DFT results

amorphous Si3N4 surface with 4.3 NH2 and 4.3 NH groups per nm², as against an amorphous SiO2 surface with 4.1 OH groups per nm², initial uptake of tricarbonyl(trimethylenemethane)ruthenium after the inhibitor (dimethylamino)trimethylsilane (100 Pa; a layer with a one-molecule gap in each cell wherever it stays), under 10 Pa of precursor; transition-state theory on rev-vdW-DF2//r2SCAN+rVV10 (no better than guessing on published processes) (remark: this method missed its lab check on sticking probabilities; first steps on ideal surfaces, not a film's selectivity; one patch of a glass that a learned potential made; the limits are for a further step that takes 1 s or no time; the reference surface relaxed to a lower form; the slab has a lower form; this approach missed its lab check on selectivity; uptake on SiO2 is rough); lower-bound estimate of the decadic logarithm of the uptake-rate ratio of Si3N4 to SiO2 at 150 °C 5.0; lower-bound estimate of the decadic logarithm of the uptake-rate ratio of Si3N4 to SiO2 at 250 °C 2.4; upper bound of the log10 uptake-rate ratio of Si3N4 to SiO2 at 150 °C 10.2; upper bound of the log10 uptake-rate ratio of Si3N4 to SiO2 at 250 °C 10.4
acetone adsorbed on Si(100)-(2×1), with one Cl on each dimer atom, coverage 0.85 per nm², reacted: its O on 1 Si, 1 of its C on 1 Si, inserted into a surface bond, and in the surface 1 Si-Si bond opened; RPBE-D3//r2SCAN+rVV10 (remark: not checked against measurements; other products may be lower); energy change on reactive adsorption of the gas-phase molecule (negative if exothermic) 0.08 eV